{"formula": "TiTa2Si5Ge", "sg": "No. 5", "xc": "r2SCAN", "volume [Å³ per atom]": 14.5}